Computed values

Calculations on interstitial H in amorphous InGaZnO4 (cooled at 270 K/ps) with HSE06 (relaxed in HSE06) (remark: a learned potential made the glass; not checked against measurements; some of its traps are shallow in r2SCAN, and may ionise in a larger cell) yield a standard deviation over sites of the energy as a hydroxyl beside two trapped electrons less that as a hydride (charge -1) of 0.41 eV. With DD-PBE0, we obtain for amorphous indium gallium zinc oxide (In:Ga:Zn = 2:1:3 in atomic ratio) with interstitial hydrogen (remark: a learned potential made the glass; not checked against measurements; some of its traps are shallow in r2SCAN, and may ionise in a larger cell) a standard deviation over sites of the energy as a hydroxyl beside two trapped electrons less that as a hydride (charge -1) of 0.46 eV. With HSE06 (relaxed in HSE06), we obtain for hydrogen interstitial in a-Ga2O3 (remark: a learned potential made the glass; not checked against measurements; some of its traps are shallow in r2SCAN, and may ionise in a larger cell) a standard deviation over sites of the energy as a hydroxyl beside two trapped electrons less that as a hydride (charge -1) of 0.45 eV. With DFT-r2SCAN, we obtain for H interstitial in amorphous In-Zn-O (In:Zn = 1:5) (remark: a learned potential made the glass; not checked against measurements; some of its traps are shallow in r2SCAN, and may ionise in a larger cell) a standard deviation over sites of the energy as a hydroxyl beside two trapped electrons less that as a hydride (charge -1) of 0.37 eV.